Within r2SCAN+rVV10, K₄Re₂OCl₁₀ [I4/mmm] is found to have an electron density of states mass of 15 m_e, an effective density of conduction states at 300 K of 1.4e+21 per cm³, a distance to the next conduction band of its spin of 0.00 eV, a hole mass of 4.1 m_e, a hole density of states mass of 7.4 m_e and an effective density of valence states at 300 K of 5e+20 per cm³.